Calculated properties

r2SCAN+rVV10 gives a free-standing (010) slab of monoclinic (P21/c) HfO2 with 6 cation layers (26 Å² surface cell, each side modified by 1 × (−3 O, +2 N)) (remark: not checked against measurements; the k-mesh can miss a band edge) an electron affinity from the bulk CBM, averaged over both surfaces of 3.72 eV.
one-shot HSE06 on r2SCAN+rVV10 orbitals and geometries gives a substrate-free ZrO2 film with a thickness of 6 cation layers, cut parallel to the (010) plane of the polar Pca21 crystal (polar axis along c, 2 HF adsorbed on each surface per 27 Å² cell) (remark: not checked against measurements; sensitive to the arrangement of H; the k-mesh can miss a band edge) an electron affinity Eea of the termination with the higher vacuum energy, using the bulk conduction band edge of 2.42 eV and a bulk-based EA of the surface with the lower E_vac of 2.27 eV.
r2SCAN+rVV10 gives a substrate-free Hf0.5Zr0.5O2 film with a thickness of 6 cation layers, cut parallel to the (100) plane of the polar Pca21 crystal (P along c, Hf and Zr ordered on alternate planes, F substituted for 1 O per 26 Å² on each face, 2 F per O removed) (remark: not checked against measurements; the k-mesh can miss a band edge) an E_vac − E_CBM(bulk) at the positive polar face of 3.63 eV and an EA (bulk band edge, negative polar face) of 3.83 eV.